r2SCAN+rVV10 run on monoclinic VO(AsO4) in P2_1/c, (001) face finished: surface formation energy = 0.31 J m⁻²
r²SCAN run on SnSi9 in C2/m, (10-1) surface finished: surface formation energy = 1.40 J m⁻²
r²SCAN run on tetragonal Cu2BeGeSe4 in I-42m, (110) face finished: surface formation energy = 0.45 J m⁻²
r²SCAN run on GdBi11O12(CO3)(SO3)5 in P1, (-313) surface finished: surface formation energy = 0.55 J m⁻²
r²SCAN run on orthorhombic MnSiN2 in Pna2_1, (110) face finished: surface formation energy = 1.96 J m⁻²
r2SCAN+rVV10 run on orthorhombic Mo2Te3Se in Cmce, (001) face finished: surface formation energy = 0.19 J m⁻²
r²SCAN run on rhombohedral YBO3 in R-3c, (10-14) face finished: surface formation energy = 0.92 J m⁻²
r²SCAN run on monoclinic Na2Zn3O2Se2 in C2/c, (11-1) face finished: surface formation energy = 0.48 J m⁻²
r2SCAN+rVV10 run on orthorhombic Ag2SO4 in Fddd, (011) face finished: surface formation energy = 0.53 J m⁻²
r2SCAN+rVV10 run on tetragonal Li2Ag8Pb5Mg5S20 in I-4, (301) face (remark: perhaps lowered by a distortion) finished: surface formation energy = 0.58 J m⁻²
GGA-PBEsol run on hexagonal Ta36SnSi17C18 in P-6m2, (10-10) face finished: surface formation energy = 2.17 J m⁻²
r²SCAN run on tetragonal CsSr3Zn3Si20 in P4_2/mmc, (221) face (remark: perhaps lowered by a distortion) finished: surface formation energy = 0.94 J m⁻²
r²SCAN run on Ho2Pt in Pnma, (001) surface finished: surface formation energy = 1.08 J m⁻²
r2SCAN+rVV10 run on CdBe3S4 in P21, (201) surface finished: surface formation energy = 0.70 J m⁻²
r²SCAN run on rhombohedral Sc2Pd6B in R-3m, (01-12) face finished: surface formation energy = 1.68 J m⁻²
r²SCAN run on B2 NiSi in Pm-3m, (221) surface, no spin (remark: perhaps lowered by a distortion) finished: surface formation energy = 0.44 J m⁻²
r²SCAN run on tetragonal TiVCo2SnBi in P-4m2, (210) face, treated as non-magnetic finished: surface formation energy = 1.95 J m⁻²
r2SCAN+U run on tetragonal LiCuO2 in P-4m2, (001) face finished: surface formation energy = 0.16 J m⁻²
r²SCAN run on tetragonal Ni5B3 in I4/mcm, (001) face, treated as non-magnetic finished: surface formation energy = 2.28 J m⁻²
r2SCAN+rVV10 run on MoRe16OsAs42 in Cm, (201) surface finished: surface formation energy = 1.33 J m⁻²
r²SCAN run on orthorhombic TlW2O6 in Cmmm, (010) face finished: surface formation energy = 0.18 J m⁻²
r²SCAN run on Ni2B in Cmce, (112) surface, no spin finished: surface formation energy = 2.42 J m⁻²
r²SCAN run on tetragonal CuBe2GaSe4 in I-4, (101) face finished: surface formation energy = 0.73 J m⁻²
r²SCAN run on NiAs-type NbS, (10-10) face finished: surface formation energy = 0.84 J m⁻²